Simulation summary

- BiAgRb₂ in Cmcm: DFT-LDA volume 35.7 Å³ per atom